Calculated properties

1. NbB2 (P6/mmm), interstitial O, under 1 bar of O2, if no compound forms: RPBE on rescaled r2SCAN geometries (remark: not checked against measurements; the real crystal is probably full of vacancies, unlike this ideal one) log10 of the solubility in O atoms per host atom (100 °C) -34.4, log10 of the solubility in O atoms per host atom (400 °C) -21.2, log10 of the solubility in O atoms per host atom (800 °C) -15.1